Calculated properties

With HSE06 on r2SCAN geometries, we obtain for an O atom (bonded to 1 In and 2 Ga at 1.83 to 2.16 Å) in amorphous In-Ga-Zn-O (In:Ga:Zn = 2:3:1) (melt-quench model no. 7, without defects) (remark: such values missed their lab check; a learned potential made the glass) a ¹⁷O quadrupole coupling constant (C_Q) of 5.85 MHz.
With DFT (r2SCAN), we obtain for an O atom (bonded to 2 Ga and 2 Zn; 3.88 Å from the defect) at an O vacancy holding two H (charge +2; as one H on metal and a hydroxyl; the missing O was bonded to 1 Ga and 3 Zn; nearest metals Ga at 1.8 Å, Zn at 1.9 Å, Zn at 2.5 Å, Ga at 3.2 Å and Zn at 3.2 Å) in amorphous Ga-Zn oxide (Ga:Zn = 1:5) (remark: such values missed their lab check; a learned potential made the glass) a ¹⁷O quadrupole coupling constant (C_Q) of 2.04 MHz and an electric field gradient asymmetry parameter of 0.61.
Calculations on an O atom (bonded to 2 In and 1 Ga; 2.93 Å from the defect) at interstitial H (charge -1; as H on metal; nearest metals In at 1.9 Å, In at 2.3 Å, Ga at 3.0 Å, Ga at 3.1 Å and In at 3.2 Å) in amorphous indium gallium oxide with an atomic In:Ga ratio of 2:1 with HSE06 on r2SCAN geometries (remark: such values missed their lab check; a learned potential made the glass; usually not the lowest form at this charge) yield a ¹⁷O quadrupole coupling constant (C_Q) of 6.25 MHz.
Calculations on an O atom (bonded to 2 In and 1 Ga; to 1 In and 2 Ga without the defect; 1.54 Å from the defect) at an O vacancy holding two H (charge +2; as one H on metal and a hydroxyl; the missing O was bonded to 2 In and 1 Ga; nearest metals Ga at 1.9 Å, In at 2.3 Å, In at 2.4 Å, In at 3.4 Å and Ga at 3.5 Å) in amorphous indium gallium oxide with an atomic In:Ga ratio of 1:2 with LAK on r2SCAN geometries (remark: such values missed their lab check; a learned potential made the glass; includes a lasting rearrangement of the glass) yield a ¹⁷O quadrupole coupling constant (C_Q) of 4.74 MHz.
With DFT (r2SCAN), we obtain for an O atom (bonded to 3 In and 1 Ga at 1.91 to 2.25 Å) in amorphous indium gallium oxide with an atomic In:Ga ratio of 3:1 (melt-quench model no. 8, without defects) (remark: such values missed their lab check; a learned potential made the glass) a ¹⁷O quadrupole coupling constant (C_Q) of -2.41 MHz and an electric field gradient asymmetry parameter of 0.51.
With HSE06 on r2SCAN geometries, we obtain for an O atom (bonded to 2 In and 2 Zn at 1.91 to 2.34 Å) in amorphous indium zinc oxide with an atomic In:Zn ratio of 5:1 (melt-quench model no. 5, without defects) (remark: such values missed their lab check; a learned potential made the glass) a ¹⁷O quadrupole coupling constant (C_Q) of 1.18 MHz.
With HSE06 on r2SCAN geometries, we obtain for an O atom (bonded to 2 In and 2 Ga; 3.81 Å from the defect) at interstitial H (charge -1; as H on metal; nearest metals Ga at 1.6 Å, In at 2.0 Å, Ga at 2.7 Å, In at 2.7 Å and Ga at 3.3 Å) in amorphous indium gallium oxide with an atomic In:Ga ratio of 1:1 (remark: such values missed their lab check; a learned potential made the glass; usually not the lowest form at this charge) a ¹⁷O quadrupole coupling constant (C_Q) of 3.84 MHz.
With HSE06 on r2SCAN geometries, we obtain for an O atom (bonded to 3 Ga at 1.85 to 2.10 Å) in amorphous Ga-Zn oxide (Ga:Zn = 2:1) (defect-free, quenched sample 5) (remark: such values missed their lab check; a learned potential made the glass) a ¹⁷O quadrupole coupling constant (C_Q) of 5.52 MHz.
Calculations on an O atom (bonded to 3 Zn; 3.26 Å from the defect) at interstitial H (charge +1; as a hydroxyl; nearest metals Zn at 2.3 Å, Zn at 2.4 Å, Ga at 2.6 Å, Zn at 2.7 Å and Zn at 3.1 Å) in amorphous gallium zinc oxide with an atomic Ga:Zn ratio of 1:2 with HSE06 on r2SCAN geometries (remark: such values missed their lab check; a learned potential made the glass; includes a lasting rearrangement of the glass) yield a ¹⁷O quadrupole coupling constant (C_Q) of 5.14 MHz.
Calculations on an O atom (bonded to 1 In, 1 Ga and 1 Zn; 3.15 Å from the defect) at an O vacancy (charge 0; the missing O was bonded to 1 In, 1 Ga and 1 Zn; nearest metals Ga at 1.6 Å, Zn at 1.6 Å, In at 1.9 Å, Ga at 3.5 Å and Ga at 3.6 Å) in melt-quenched amorphous InGaZnO4 (quench rate 3 K/ps) with LAK on r2SCAN geometries (remark: such values missed their lab check; a learned potential made the glass) yield a ¹⁷O quadrupole coupling constant (C_Q) of 3.52 MHz.
With DFT (r2SCAN), we obtain for an O atom (bonded to 2 In and 1 Ga at 1.83 to 2.15 Å) (the higher in coupling of 2 such) in amorphous In-Ga-Zn-O (In:Ga:Zn = 2:1:2) (melt-quench model no. 7, without defects) (remark: such values missed their lab check; a learned potential made the glass) a ¹⁷O quadrupole coupling constant (C_Q) of 5.66 MHz and an electric field gradient asymmetry parameter of 0.34.
Calculations on an O atom (bonded to 1 In and 3 Zn; 2.88 Å from the defect) at an O vacancy holding two H (charge 0; as two H on metals; the missing O was bonded to 3 In; nearest metals In at 1.9 Å, In at 2.3 Å, In at 2.4 Å, Zn at 3.2 Å and Zn at 3.3 Å) in amorphous indium zinc oxide with an atomic In:Zn ratio of 1:1 with LAK on r2SCAN geometries (remark: such values missed their lab check; a learned potential made the glass; includes a lasting rearrangement of the glass) yield a ¹⁷O quadrupole coupling constant (C_Q) of 1.26 MHz.
Calculations on an O atom (bonded to 1 In, 1 Ga and 1 Zn; 3.24 Å from the defect) at interstitial H (charge -1; as a hydroxyl; nearest metals Zn at 2.2 Å, In at 2.4 Å, Zn at 2.4 Å, Zn at 2.7 Å and Zn at 3.0 Å) in amorphous In-Ga-Zn-O (In:Ga:Zn = 1:1:2) with DFT (r2SCAN) (remark: such values missed their lab check; a learned potential made the glass; it may ionize in a larger cell; metals trap two of the electrons, and in HSE06 such forms are almost never as stable as charge +1; the sign means little, as η is near 1) yield a ¹⁷O quadrupole coupling constant (C_Q) of -4.40 MHz and an electric field gradient asymmetry parameter of 0.90.
Calculations on an O atom (bonded to 2 Ga and 1 Zn at 1.82 to 1.91 Å) in amorphous Ga-Zn oxide (Ga:Zn = 5:1) (defect-free, quenched sample 5) with HSE06 on r2SCAN geometries (remark: such values missed their lab check; a learned potential made the glass) yield a ¹⁷O quadrupole coupling constant (C_Q) of 5.60 MHz.
With LAK on r2SCAN geometries, we obtain for an O atom (bonded to 4 Zn; 3.62 Å from the defect) at interstitial H (charge -1; as a hydroxyl; nearest metals Zn at 2.4 Å, Zn at 2.4 Å, Zn at 2.6 Å, Zn at 2.8 Å and In at 2.9 Å) in amorphous indium zinc oxide with an atomic In:Zn ratio of 1:5 (remark: such values missed their lab check; a learned potential made the glass; it may ionize in a larger cell; metals trap two of the electrons, and in HSE06 such forms are almost never as stable as charge +1) a ¹⁷O quadrupole coupling constant (C_Q) of 2.07 MHz.
With HSE06 on r2SCAN geometries, we obtain for an O atom (bonded to 4 Ga; to 3 Ga without the defect; 3.33 Å from the defect) at interstitial H (charge -1; as a hydroxyl; nearest metals Ga at 2.4 Å, Ga at 2.4 Å, Ga at 2.6 Å, Ga at 2.6 Å and Ga at 2.6 Å) in amorphous Ga2O3 (remark: such values missed their lab check; a learned potential made the glass; metals trap two of the electrons; includes a lasting rearrangement of the glass; the sign means little, as η is near 1) a ¹⁷O quadrupole coupling constant (C_Q) of -2.28 MHz.